Simulation summary

* CH3C(CH)CH(ads) → CH3CCH(ads) + CH(ads) on mixed-terminated (Al/Ir) IrAl(110): optB88-vdW//rev-vdW-DF2 (remark: not checked against measurements) reaction energy at infinite separation of the adsorbed species 0.21 eV
* 4H-silicon carbide, Fe_Si, polytype 4H, site Si_h, defect charge q = 0, defect conc. 1E20/cm3, temp. 300 K, relaxation-time approx.: PBEsol (partly with r²SCAN force constants) + T-matrix and Boltzmann transport (remark: the same calculation in r2SCAN missed its lab check; from a small supercell, whose images affect the defect strongly) 50% accumulation frequency of the lattice thermal conductivity 3.4 THz, phonon MFP at 50% thermal conductivity accumulation 1000 nm